DFT results

[HSE06 on r²SCAN geometries] amorphous InGaZnO4 (cooled at 270 K/ps), O atom (bonded to 3 Ga; to 2 Ga without the defect; 2.72 Å from the defect) at an O vacancy holding one H (charge +1; as H on metal; the missing O was bonded to 1 In and 2 Ga; nearest metals Ga at 1.8 Å, Ga at 2.0 Å, In at 2.5 Å, In at 3.2 Å and Zn at 3.2 Å) (remark: such values missed their lab check; a learned potential made the glass; includes a lasting rearrangement of the glass): oxygen-17 quadrupolar coupling C_Q = 5.92 MHz
[r2SCAN] amorphous In-Ga-Zn oxide (In:Ga:Zn = 5:1:6), O atom (bonded to 2 In and 2 Zn; 2.74 Å from the defect) at interstitial H (charge -1; as H on metal; nearest metals In at 1.9 Å, In at 2.0 Å, In at 2.2 Å, Zn at 2.9 Å and In at 3.5 Å) (remark: such values missed their lab check; a learned potential made the glass; usually not the lowest form at this charge; includes a lasting rearrangement of the glass): oxygen-17 quadrupolar coupling C_Q = 1.39 MHz, quadrupolar asymmetry = 0.43
[HSE06 on r²SCAN geometries] amorphous indium gallium zinc oxide with an atomic ratio of In:Ga:Zn = 2:3:1, O atom (bonded to 2 In and 1 Ga; 3.24 Å from the defect) at an O vacancy holding one H (charge +1; as H on metal; the missing O was bonded to 2 In and 1 Ga; nearest metals Ga at 1.7 Å, In at 2.1 Å, In at 3.3 Å, In at 3.5 Å and Ga at 3.6 Å) (remark: such values missed their lab check; a learned potential made the glass): oxygen-17 quadrupolar coupling C_Q = 4.71 MHz
[LAK on r²SCAN geometries] amorphous In-Ga oxide (In:Ga = 2:1), O atom (bonded to 1 In and 2 Ga; 2.52 Å from the defect) at an O vacancy holding one H (charge -1; as H on metal; the missing O was bonded to 3 In and 1 Ga; nearest metals In at 1.7 Å, Ga at 2.2 Å, In at 2.2 Å, Ga at 2.5 Å and Ga at 3.5 Å) (remark: such values missed their lab check; a learned potential made the glass; metals trap two of the electrons, and in HSE06 such forms are almost never as stable as charge +1): oxygen-17 quadrupolar coupling C_Q = 6.32 MHz